DFT results

With r2SCAN+rVV10, we obtain for Tl4InSbCl12 in P4/mmm, No. 123 a valence-band separation E_v1 − E_v2 of 0.00 eV.